First-principles data

Formula  Symmetry  System  Method  Remark  Result
amorphous indium gallium zinc oxide with an atomic ratio of In:Ga:Zn = 2:1:1  -  In atom (with a share of the trapped electrons; neighbours O at 2.15, 2.20 and 2.36 Å; nearest metal Ga at 2.71 Å; 1.49 Å from the defect) at an O vacancy (charge 0; the missing O was bonded to 1 In and 2 Ga; nearest metals In at 1.5 Å, Ga at 1.7 Å, Ga at 2.8 Å, Zn at 3.2 Å and Zn at 3.3 Å)  HSE06 on r2SCAN geometries  such values missed their lab check, which had only other elements; a learned potential made the glass  quadrupole coupling C_Q of ¹¹⁵In -433 MHz; field-gradient asymmetry η 0.37
centrosymmetric orthorhombic HfO2 (Pbcn)  -  +3% biaxial strain relative to the polar phase's (111) plane, lowest-energy orientation for this phase  r2SCAN+rVV10  not checked against measurements  shortest edge of the pseudocubic cell 5.002 Å; middle edge of the pseudocubic cell 5.204 Å; longest edge of the pseudocubic cell 5.571 Å
Mn solute atom at the Σ3 (112) symmetric tilt grain boundary about [1-10] in fcc Rh  -  A = 0.71 nm² per solute  RPBE  only its sign in r2SCAN was checked against measurements  Rice-Wang change in the work of separation per solute atom (negative if embrittling) (solute at its most stable site on either fracture surface) -0.11 eV
W(C2H5)F3 adsorbate on W(110)  -  -  rev-vdW-DF2  this method missed its lab check  formation energy (against W(s), CH4(g), HF(g) and H2(g)) -2.20 eV
pair of neutral Pd and Lu atoms in vacuum  -  lowest potential curve found, separated-atom asymptote set to zero  scalar-relativistic PBE0  not checked against measurements  interaction energy (0.8 Å apart) 623.3 eV; interaction energy (0.9 Å apart) 365.7 eV; interaction energy (1 Å apart) 218.7 eV; interaction energy (1.1 Å apart) 133.1 eV; interaction energy (1.2 Å apart) 81.75 eV; interaction energy (1.3 Å apart) 50.04 eV
α-cristobalite SiO2(101) with 4.9 Q3 silanols (single Si-OH) per nm²  -  reaction Y-O-H* + Hf(NMe2)4 → Y-O-Hf(NMe2)3* + HNMe2 (next cycle's ligand exchange; following O-H* + YCp3 → O-Y(C5H5)2* + CpH and then O-Y(C5H5)2* + H2O → O-Y(C5H5)(OH)* + CpH and then O-Y(C5H5)(OH)* + H2O → O-Y(OH)2* + CpH; the grafted Y is bonded to three O and one OH of the surface), 1.63 nm² supercell  rev-vdW-DF2//r2SCAN+rVV10  r2SCAN+rVV10 missed its lab check on barriers; a barrierless path may exist; a lower path may exist; a surface group had already gained or lost an atom, unlike in the equation; the reference surface relaxed to a lower form; the starting fragment isn't quite the equation's  activation barrier (from the adsorbed state) 0.19 eV; transition-state energy (relative to the separated reactants) -1.23 eV; reverse barrier (from the adsorbed products) 0.92 eV
wurtzite ZnO  -  H_i-Na_Zn, charge 0, atom: O with 3 Zn at 1.92 Å and 1 Na at 2.18 Å, 2.2 Å from the defect  r2SCAN  -  Bader charge of O (ground state) -1.29 e; change in the Bader charge of O (from the perfect crystal) -0.02 e
gaseous Ir(CNMe)  -  name: (methyl isocyanide)iridium  ωB97M-V without VV10//ωB97X-D3(BJ)  not checked against measurements  mean static electronic polarizability 12.7 Å³
CO2 + holey h-BN system (one molecule on a free-standing single layer, six atoms of one ring removed, 6 rim atoms bearing one H apiece)  -  chemisorbed  r2SCAN+rVV10  bonds of the sheet break open; the molecule pulls one of the sheet's atoms from its place; one such state, which may not be the lowest  longest C-O bond length in the molecule 1.353 Å; largest displacement of an atom of the sheet 2.83 Å; net spin moment 0.00 μB
amorphous Al2O3 surface bearing 7.2 OH groups per nm²  -  reaction O-H* + RuCpEt(CO)2 → O-Ru(C5H5)(CO)2* + C2H6 (RuCpEt(CO)2 = dicarbonyl(cyclopentadienyl)(ethyl)ruthenium), 1.11 nm² surface unit cell, gas-phase pressure of 10 Pa  transition-state theory on r2SCAN+rVV10  this method missed its lab check on sticking probabilities; includes a surface proton's move; one patch of a glass that a learned potential made; the saddle may be that of another motion; the slab has a lower form; with estimated vibrations  log10 of the prefactor of the reaction from the adsorbed state in s⁻¹ (250 °C) 12.7; log10 of the rate constant of the reaction from the adsorbed state in s⁻¹ (250 °C) -3.7
RhSi(011)  Pnma  outer planes as cut: Si2/Si2/Rh2/Rh2 at depths of 0.0/1.1/1.8/2.1 Å, axes: 5.6 × 3.1 × 6.4 Å  r2SCAN+rVV10//rev-vdW-DF2  not checked against measurements  work function 4.57 eV
wurtzite GaN  P63mc  interstitial Mg, charge +2, no free-carrier scattering, 1e20 defects/cm³  HSE06 (partly with r2SCAN force constants) + T-matrix and Boltzmann transport  the same calculation in r2SCAN missed its lab check on dopants that give free carriers; the defect's scattering is probably a little low  mean phonon-defect scattering rate from the force-constant change alone (1 THz) 0.039 ns⁻¹; mean phonon-defect scattering rate from the force-constant change alone (1.5 THz) 0.22 ns⁻¹; mean phonon-defect scattering rate from the force-constant change alone (2 THz) 0.82 ns⁻¹; mean phonon-defect scattering rate from the force-constant change alone (3 THz) 7.9 ns⁻¹; mean phonon-defect scattering rate from the force-constant change alone (4 THz) 100 ns⁻¹; mean phonon-defect scattering rate from the force-constant change alone (6 THz) 110 ns⁻¹
clean Ge(001)-(2×1) surface  -  reaction SiHCl3(g) → SiCl3* + H* (dissociative adsorption) at neighbouring atoms of two dimers in one row (bare Ge and bare Ge), 2.56 nm² supercell  r2SCAN+rVV10  this method missed its lab check on barriers  activation barrier (from the adsorbed state) 0.42 eV; transition-state energy (relative to the separated reactants) 0.00 eV; reverse barrier 1.55 eV; overall barrier (largest rise from any state to a later one) 0.42 eV
interface-adjacent O vacancy in the Al2O3/4H-SiC(0001) heterostructure  -  0.8 Å into the amorphous Al2O3 from interface 1, the Si face, (0001), of 4H-SiC against Al2O3, at a site bonded to 1 Al + 1 Si, Fermi level at the VBM of 4H-SiC, against O2 molecules  HISS  one site in one model; includes a wider rearrangement of the stack; not checked against measurements  formation energy (charge 0) 5.81 eV
MgO  Fm-3m  Ge on Mg's site, neutral, 1e20 defects/cm³  HSE06 (partly with r2SCAN force constants) + T-matrix and Boltzmann transport  the same calculation in r2SCAN missed its lab check  lattice thermal conductivity at 300 K (free paths limited by boundaries to 20 nm) 16.6 W/(m K); lattice thermal conductivity at 300 K (free paths limited by boundaries to 100 nm) 25.4 W/(m K); lattice thermal conductivity at 300 K (free paths limited by boundaries to 1000 nm) 33.7 W/(m K)
the aqueous oxidation of the Ge-Sn bond of GeH3-SnH3 (a cluster model of GeSn) by peracetic acid  -  3 further explicit waters, etchant at 1 mol/L, one-step oxidation  PBE0-D3(BJ)/SMD//B3LYP-D4  this method missed its lab check; B3LYP-D4 and ωB97M-V disagree, so the saddle may be misplaced  Gibbs energy barrier at 25 °C (largest rise from the reactants or any minimum reached first) 117.9 kJ/mol; log10 of the Eyring rate per bond in s⁻¹ (25 °C, 1 mol/L of etchant) -7.9
amorphous SiBCN network in which 8% of the atoms are hydrogen (simulation cell Si28B24N54C8H10)  -  reaction Si-C + H2O → Si-OH + H-C of one molecule with one Si-C bond, cleavage of one 1.82 Å bond selected for a low-lying TS, attacked Si coordinated to 3 N and 1 C, departing C to 1 B and 2 Si at 106° and 133° relative to the cleaved bond  transition-state theory on r2SCAN+rVV10  not checked against measurements; the glass is a bond-switching model; other bonds change too; this glass's gap and easiest reactions may be those of defects; may be several orders of magnitude too high; the attacked bond doesn't fully break; no tunnelling or back reaction  log10 of the rate constant in s⁻¹ (once the molecule is beside the bond, 25 °C) 1.9
gas-phase reaction WF6 + H2 → WHF5 + HF  -  -  r2SCAN-D4//PBE0-D3(BJ)  not checked against measurements  reaction enthalpy at 298 K 171.5 kJ/mol
ZnInGaO4  R3m  Co on Ga's site, ordered model, neutral, 2 unpaired electrons, averaged over directions  PBEsol (partly with r2SCAN force constants) + T-matrix and Boltzmann transport  the same calculation in r2SCAN missed its lab check; leaves out scattering by the defect's spin or reorientation; the real, disordered material conducts heat much less well  threshold defect concentration (lowering the lattice thermal conductivity at 300 K by 10%) 6.8e+20 cm⁻³
bare Cu(111) surface  -  inhibitor layer of benzenethiol (bound by PhSH → C6H5S* + ½ H2), surface cell area 1.48 nm²  rev-vdW-DF2//r2SCAN+rVV10  r2SCAN+rVV10 missed its lab check on layers' densities and losses  reaction energy per added molecule (from 0 to 0.7 per nm²) -1.42 eV; reaction energy per added molecule (from 0.7 to 1.3 per nm²) -1.38 eV; reaction energy per added molecule (from 1.3 to 2 per nm²) -1.49 eV; reaction energy per added molecule (from 2 to 2.7 per nm²) -1.46 eV; reaction energy per added molecule (from 2.7 to 3.4 per nm²) -0.92 eV; reaction energy per added molecule (from 3.4 to 4 per nm²) -1.08 eV
amorphous WO3 with 4.1 OH/nm² (model of the native oxide on W)  -  reaction Ru(tmm)(CO)3 → Ru(tmm)(CO)2* + CO (Ru(tmm)(CO)3 = tricarbonyl(trimethylenemethane)ruthenium) at a full inhibitor layer of acetic acid (bound by AcOH + OH* → C2H3O2* + H2O; 3.4 per nm²), surface cell area 1.46 nm²  rev-vdW-DF2//r2SCAN+rVV10  not checked against measurements; one patch of a glass that a learned potential made  reaction energy (from the separated reactants to the adsorbed products) 0.70 eV; reaction energy (from the separated reactants to the separated products) 0.95 eV
Si–Si bond cleavage by water in the Si cluster model SiH2(OH)-SiH2F in the aqueous phase  -  3 additional explicit water molecules, pure water, associative mechanism  ωB97M-V/SMD//B3LYP-D4  this method missed its lab check; the change with temperature is unreliable  Gibbs energy barrier at 80 °C (largest rise from the reactants or any minimum reached first) 109.2 kJ/mol; log10 of the Eyring rate per bond in s⁻¹ (80 °C, in pure water) -3.3; Gibbs energy barrier at 160 °C (largest rise from the reactants or any minimum reached first) 123.5 kJ/mol; log10 of the Eyring rate per bond in s⁻¹ (160 °C, in pure water) -1.9
NbAs  I41md  free-standing 1.18 nm thick (001) film, 8 atomic layers, unlike faces with the top one Nb-terminated, with 8.3 H atoms/nm² adsorbed in an ordered layer on the top face, 300 K, current along the less conductive in-plane <100> axis  PBEsol on rescaled r2SCAN geometries  not checked against measurements; functionals differ widely on its moments  ballistic conductance per width 4.89 G₀/nm; ballistic conductance per cross-sectional area 0.324 ×10¹⁵ S/m²; ratio to the bulk's ballistic conductance per area 5.97; ratio to the bulk's conductivity (at the same constant relaxation time) 3.20; ratio to the clean film's ballistic conductance (along the same crystal direction) 0.887
ScF3(100) at its sixfold site  -  reaction Sc(CH3)* + F* + CH4(g) → Sc(CH3)2* + HF(g) at a top Sc atom (originally bonded to 6 F), 1.62 nm² cell  RPBE//r2SCAN+rVV10  not checked against measurements  reaction energy of the ligand's uptake 3.35 eV
amorphous oxide of Ga and Zn in the atomic ratio 2:1  -  O atom (bonded to 2 Ga and 1 Zn at 1.83 to 1.96 Å), quenched structure 1, no defects  r2SCAN  such values missed their lab check; a learned potential made the glass  quadrupole coupling C_Q of ¹⁷O 6.51 MHz; field-gradient asymmetry η 0.21
rutile TiO2 supercell (8 formula units) with 1 Hf substituting for Ti  -  C2 phase, (001) film, biaxial strain of +2%  DD-PBE0 on r2SCAN+rVV10 geometries  not checked against measurements  calculated band gap 3.37 eV
β-Si3N4  P63/m  Zr on Si's site, charge 0, atom: N with 3 Si at 1.76 to 1.77 Å and 1 Zr at 2.83 Å, 2.8 Å from the defect  HSE06 ΔSCF on r2SCAN geometries  such values missed their lab check  core-level N 1s binding-energy shift (relative to the same site in the perfect crystal) 0.43 eV; core-level N 1s binding-energy shift (relative to the mean over N's sites in the perfect crystal) 0.53 eV
otherwise H-covered Si(001)-(2×1) with SB steps (rebonded)  -  reaction AsH3(g) → AsH2* + H* (dissociative adsorption) at two neighbouring rebonded atoms at a step's foot (bare Si and bare Si), 4.73 nm² supercell  HSE06-D3(BJ)//r2SCAN+rVV10  not checked against measurements  adsorption energy before reaction (negative if bound) -0.88 eV; reaction energy (from the separated reactants to the product) -2.85 eV
the reaction CH3C(C)CH2* → CH2CC* + CH3* on Mo/N-terminated β-Mo2N(001)  -  -  harmonic transition-state theory on optB88-vdW//rev-vdW-DF2  the same calculation in rev-vdW-DF2 missed its lab check on barriers  log10 of the forward rate constant in s⁻¹ (200 °C) 3.3; log10 of the forward rate constant in s⁻¹ (300 °C) 5.1; log10 of the forward rate constant in s⁻¹ (400 °C) 6.3
amorphous indium gallium zinc oxide with an atomic ratio of In:Ga:Zn = 1:1:2  -  O atom (bonded to 1 In, 1 Ga and 1 Zn; 3.29 Å from the defect) at an O vacancy (charge 0; the missing O was bonded to 2 Ga and 1 Zn; nearest metals Ga at 1.5 Å, Ga at 1.8 Å, Ga at 3.2 Å, Zn at 3.3 Å and Zn at 3.4 Å)  HSE06 on r2SCAN geometries  such values missed their lab check; a learned potential made the glass; includes a lasting rearrangement of the glass  quadrupole coupling C_Q of ¹⁷O 5.13 MHz
MgO:Be (rock salt, 6 Be_Mg in 16 f.u.)  -  single quasirandom supercell with P1 symmetry at zero stress, pseudocubic axes a, b, c from shortest to longest  PBEsol  the same calculation in r2SCAN+rVV10 missed its lab check; the rock-salt cell is probably only metastable; the rock-salt cell is far from its ideal form  soft-mode frequency along a 397 cm-1; soft-mode frequency along b 141 cm-1; soft-mode frequency along c 99 cm-1; soft-mode share of the ionic permittivity along a 0.07; soft-mode share of the ionic permittivity along b 0.16; soft-mode share of the ionic permittivity along c 0.12
H atom transfer from adsorbed C2H2 to the Si-terminated Mo3Si(110) surface, leaving CHC*  -  -  harmonic transition-state theory on RPBE//rev-vdW-DF2  -  log10 of the forward rate constant in s⁻¹ (200 °C) 3.5; log10 of the forward rate constant in s⁻¹ (300 °C) 5.2; log10 of the forward rate constant in s⁻¹ (400 °C) 6.3; log10 of the backward rate constant in s⁻¹ (300 °C, per site at unit coverages) 11.1; log10 of the reaction probability per collision from the gas (300 °C) 0.0